Task: estimate the r2SCAN-L result for the Al_Zn defect in cubic Zn4ScCa in No. 216 (1/16 substitution).
Answer: density of states within about 0.4 eV of the Fermi level 0.539 states/eV per atom

Task: estimate the PBEsol result for orthorhombic Sc3Se in No. 63.
Answer: theoretical band gap 0.00 eV

Q: What does HSE06 give for Mo substituting for Cu in CuBC4N4 in P-43m (1 in 4) (remark: doubtful: the cell's symmetry or starting geometry may have kept it from a lower structure)?
A: The theoretical gap between filled and empty levels is 0.358 eV.

Task: estimate the r2SCAN result for the (110) surface of Zr4Ag in I4/m (5.0 Å film).
Answer: work function 3.31 eV